Task: estimate the r2SCAN, with a whole hole result for Lu2Fe4GeSiC2 (space group Amm2) (element: C, hole: whole).
Answer: full-core-hole (FCH) C 1s photoabsorption cross section at the lowest-energy peak 1.921 Mb

Task: estimate the r2SCAN, with a whole hole result for FeLuC (space group P4_2/mmc, No. 131) (element: C, hole: whole).
Answer: full-core-hole (FCH) C 1s photoabsorption cross section at the lowest-energy peak 1.500 Mb